## SnSiO4 in Pmma, on the lattice of GeSiO4
DFT-PBE results
remark: doubtful
hole effective mass (harmonic mean over directions): 1.296 m₀

## TaSbS5 in I4mm
DFT-PBE results
remark: doubtful
c-axis lattice parameter: 13.86 Å

## MnP-type platinum silicide, under biaxial strain of +3% in the (001) plane, other dimensions fixed
DFT-PBE results
D(E) averaged from about 0.2 eV below to about 0.2 eV above E$_F$: 0.257 states/eV per atom
mean in-plane stress (negative in compression): 9.311 GPa

## Na2O in Fm-3m
DFT-PBE results
remark: without LO-TO splitting
highest phonon wavenumber at q = 0 (without LO–TO splitting): 268 cm-1